## interstitial F beneath the Al-terminated (110) surface of γ-TiAl, indices of the four-atom cell, the most weakly bound atom of an adsorbed layer of 4.4 F atoms/nm² (3 per cell), with the others left on the surface, most stable site up to 2.15 Å deep
rev-vdW-DF2 results
remark: this method missed its lab check on pure metals
relative energy (on-surface fluorine taken as zero): 2.39 eV